Sn3AsTeSe in P21/m was studied in r²SCAN+rVV10, where its Se 4p partial density of states at the Fermi level per eV per Se atom equals 0.22.
La5B2N6 in C2/m was studied in r2SCAN meta-GGA, where its C44 equals 62.5 GPa, its C55 equals 86.6 GPa, its C66 equals 61.8 GPa, its C15 equals -4.3 GPa, its C25 equals -1.5 GPa and its C35 equals 13.8 GPa.